## Rb₂I₄O₁₁ [No. 1]
HSE06 hybrid DFT results
magnetic moment per atom: 0.0 μB per atom

## NaSiB3 [R-3m]
r2SCAN meta-GGA results
magnetic moment per atom: 0.0 μB per atom

## Al₂SiO₅ [No. 141]
r2SCAN meta-GGA results
magnetic moment per atom: 0.0 μB per atom

## CoS [No. 216]
r2SCAN meta-GGA results
magnetic moment per atom: 0.0 μB per atom